Calculated properties

Formula, Symmetry, Method, Wavelength (dip in reflectance) [nm], Reflectance (dip in reflectance) [%]
hexagonal GaBaGe, "P6₃/mmc, #194", DFT-r2SCAN, 480, 37
tetragonal In₃SbSe₂, "I4/mmm, #139", r2SCAN+rVV10, 650, 39
Y2Mg2Zn15, R-3m, DFT-r2SCAN, 700, 61
cubic GdH₂ (gadolinium dihydride), "Fm-3m, #225", DFT-r2SCAN, 610, 16
cubic Ag₇Mg, "Fm-3m, #225", DFT-r2SCAN, 390, 33
rhombohedral BiY₂Se, "R-3m, #166", r2SCAN+rVV10, 610, 29
hexagonal NbPbS₂, "P6₃/mmc, #194", DFT-r2SCAN, 690, 35
YScAg4, P4/mmm, DFT-r2SCAN, 390, 36
Sc6AsSe3S2, C2/m, DFT-r2SCAN, 490, 14
monoclinic In₅Sr₄Ge₂, "P2/m, #10", DFT-r2SCAN, 690, 46
cubic Zn₂MgCe, "Fm-3m, #225", DFT-r2SCAN, 460, 44
orthorhombic Sc₅TeSe₄, "Immm, #71", DFT-r2SCAN, 480, 5
orthorhombic AlCuSr₂, "Amm2, #38", DFT-r2SCAN, 550, 53
cubic Ni₂CuO₄, "Fd-3m, #227", r2SCAN+U, 490, 17
cubic La₄P₃, "I-43d, #220", r2SCAN+rVV10, 510, 27
trigonal Al₂Pt₃PdLa₂, "P3m1, #156", DFT-r2SCAN, 520, 37
SbP2, C2/m, r2SCAN+rVV10, 440, 41
monoclinic BiSn₂In₃, "P2₁/m, #11", DFT-r2SCAN, 690, 79
CsCl-type HgMn, -, DFT-r2SCAN, 560, 36
tetragonal Co₂LaBP, "I4mm, #107", DFT-r2SCAN, 450, 38
tetragonal Ga₃PdLaGe, "I4mm, #107", DFT-r2SCAN, 720, 52
tetragonal CuPd₆Sc, "P4/mmm, #123", DFT-r2SCAN, 620, 50
LaYIr2Ga2, P-3m1, DFT-r2SCAN, 690, 51
monoclinic Tb₅S₇, "C2/m, #12", DFT-r2SCAN, 630, 14